a single Si adatom on Mo(211); transition-state theory on PBEsol with r²SCAN+rVV10's prefactor (remark: the same calculation in r2SCAN+rVV10 missed its lab check on barriers; the prefactor is assumed, and may be tenfold off); single-path rate of place exchange between adatom and surface atom at 25 °C: 1.9e-16 s⁻¹; single-path rate of place exchange between adatom and surface atom at 100 °C: 9.7e-11 s⁻¹; single-path rate of place exchange between adatom and surface atom at 250 °C: 0.00031 s⁻¹; single-path rate of place exchange between adatom and surface atom at 400 °C: 1.2 s⁻¹
wurtzite ZnO:Al with 12.5% cation-site substitution and 6.25% of cation sites vacant for charge compensation, no applied stress, one quasirandom Zn<sub>39</sub>Al<sub>6</sub>O<sub>48</sub> supercell, lowest-energy route found for polarity inversion of 48 f.u., path unconstrained; r²SCAN+rVV10; V‡ per cation site: 23.27 Å³; c/a at the transition state: 1.605; calculated band gap (at the transition state): 1.56 eV
zircon-type hafnium orthosilicate, N replacing O (NO), spin state with total moment 0 μB for defect charge +5 and 1 μB for defect charge +4, metastable form of the defect at charge +4; HISS (remark: it has rearranged away from the named sites; the same atoms are lower as another defect; an unsure charge correction; such values missed their lab check); E<sub>em</sub> for electron capture at q = +5 (vertical, if radiative): 5.11 eV; E<sub>abs</sub> for hole photoemission to the valence band from q = +5 (vertical): 3.10 eV
amorphous gallium zinc oxide with an atomic Ga:Zn ratio of 1:2, Zn atom (bonded to 4 O; 3.00 Å from the defect) at an O vacancy holding two H (charge 0; as two H on metals; the missing O was bonded to 2 Ga and 1 Zn; nearest metals Zn at 1.7 Å, Ga at 2.3 Å, Ga at 2.3 Å, Zn at 3.4 Å and Ga at 3.4 Å); DFT (r2SCAN) (remark: such values missed their lab check; a learned potential made the glass); ⁶⁷Zn C_Q: 16.7 MHz; η<sub>Q</sub>: 0.62
ordered GeSe<sub>0.75</sub>S<sub>0.25</sub> (#2), Pt interstitial defect (Pt<sub>i</sub>), ordered alloy, under the most favorable growth conditions for the defect, Δμ_Pt = -1.48 eV relative to the elemental phase; r²SCAN+rVV10 with HSE06 band edges (remark: a lower state may be missing; not checked against measurements); formation energy E<sub>f</sub> of the defect with charge +3 for a Fermi level at the top of the valence band: 1.76 eV; formation energy E<sub>f</sub> of the defect with charge +2 for a Fermi level at the top of the valence band: 1.27 eV; formation energy E<sub>f</sub> of the defect with charge +1 for a Fermi level at the top of the valence band: 1.65 eV; formation energy E<sub>f</sub> of the defect with charge 0 for a Fermi level at the top of the valence band: 1.64 eV; E<sub>form</sub> (E<sub>F</sub> at midgap): 1.64 eV
hydroxylated anatase TiO2(001), with 4.7 terminal OH per nm², reaction O-H* + Ti(OEt)4 → O-Ti(OEt)3* + EtOH (first ligand exchange), 1.28 nm² cell; ωB97M-V//r²SCAN+rVV10 (remark: not checked against measurements; other bonds change too; the path is probably at a poor site); overall reaction energy, from separated reactants to separated products: -0.97 eV; energy cost of desorbing the gaseous product from the surface: 0.61 eV
wurtzite GaN (P63mc), Ca on Ga's site next to a vacancy of N, charge 0, atom: Ga with 3 N at 1.92 to 1.96 Å, 1.9 Å from the defect; DFT (r2SCAN) (remark: the vacancy's electrons may be shared out unevenly); ground-state q<sub>Bader</sub>(Ga): 1.14 e; Bader charge difference Δq of Ga (defective minus pristine crystal): -0.47 e
low quartz (silicon dioxide), vacancy–F complex (VO–FO), spin state with total moment 1 μB for defect charge +2 and 0 μB for defect charge +1, metastable form of the defect at charge +2; hybrid DFT (HSE06) (remark: one charge is never the lowest (negative U); the pair isn't bound at some charges; the carrier changes its orbital on the way; from an extrapolated curve; such barriers missed their lab check, and real ones can be far lower); classical barrier to hole trapping by the defect in charge state +1, from configuration-coordinate curves: 0.57 eV; nonradiative hole capture barrier in the Marcus approximation, charge state +1 before capture: 0.58 eV